Calculated properties

amorphous InGaZnO4 of low density (5.53 g/cm³), O atom (of a hydroxyl; neighbours Ga at 1.88 Å (which has 4 O), Zn at 2.09 Å (4 O), Zn at 2.12 Å (5 O); H at 0.976 Å; 0.98 Å from the defect) at interstitial H (charge +1; as a hydroxyl; nearest metals Ga at 2.3 Å, Zn at 2.6 Å, Zn at 2.7 Å, Ga at 2.9 Å and In at 3.1 Å)
functional: DFT (r2SCAN)
remark: such values missed their lab check; a learned potential made the glass
oxygen-17 quadrupolar coupling C_Q: -5.98 MHz
EFG asymmetry parameter η: 0.73